Calculated properties

## gas-phase NH3 activation by RhCl3 through oxidative addition to yield RhH(NH2)Cl3
ωB97X-D3(BJ) results
remark: a species has a lower, rearranged form
net atomic charge of Rh in the product from Hirshfeld population analysis: 0.48 e

## gas-phase NH3 activation by Rh(CH2CHCH2)(CO)2 through oxidative addition to yield RhH(CH2CHCH2)(NH2)(CO)2
ωB97X-D3(BJ) results
remark: a species has a lower, rearranged form
net atomic charge of Rh in the product from Hirshfeld population analysis: 0.34 e

## gas-phase SiH2Cl2 oxidative addition at (acac)Rh(COD) forming (acac)RhH(SiHCl2)(COD), acac: acetylacetonate, cod: 1,5-cyclooctadiene
ωB97X-D3(BJ) results
net atomic charge of Rh in the product from Hirshfeld population analysis: 0.31 e

## oxidative addition of HI to Rh(acac)(CO) to form RhH(acac)I(CO) in the gas phase, acac: acetylacetonate
ωB97X-D3(BJ) results
net atomic charge of Rh in the product from Hirshfeld population analysis: 0.38 e